DFT results

* BaNdReN₄ (P2₁/m, #11): HSE06 hybrid DFT (remark: 4f levels left out) calculated lowest direct bandgap 3.17 eV, calculated Eg (with SOC) 3.13 eV, calculated direct band gap with SOC 3.15 eV
* La₃Rh₂Al₄ (C2/m, #12): r2SCAN meta-GGA PDOS(EF) of lanthanum 5d orbitals per eV per atom of La 0.97, PDOS(EF) of lanthanum 4f orbitals per eV per atom of La 0.081, PDOS(EF) of rhodium 4d orbitals per eV per atom of Rh 0.38, PDOS(EF) of aluminum 3p orbitals per eV per atom of Al 0.37
* ScAu₃Al (C2/m, #12): r2SCAN meta-GGA Im ε_inter at ħω = 3 eV 13, Im ε_inter at ħω = 5 eV 9.1
* C₁₀H₈Cl₄N₂Re (Pc, #7): r²SCAN+rVV10 calculated band-gap energy 1.5 eV
* AgZn3 (P-6m2): r2SCAN meta-GGA PDOS(EF) of silver 4d orbitals per eV per atom of Ag 0.033, PDOS(EF) of zinc 3d orbitals per eV per atom of Zn 0.005
* Nb₂PdTe₆ (C2/m, #12): r²SCAN+rVV10 C11 40.6 GPa, C12 13.0 GPa, C13 18.1 GPa, C22 88.5 GPa, C23 21.0 GPa, C33 94.4 GPa
* CaRhIn₄ (Cmcm, #63): r2SCAN meta-GGA lightness in the CIE L*a*b* color space 84, color coordinate a* 1, CIE 1976 b* coordinate 5, C* value in CIELAB color space 5
* YNi₄Cu (Cmmm, #65): r2SCAN meta-GGA bulk elastic modulus 155 GPa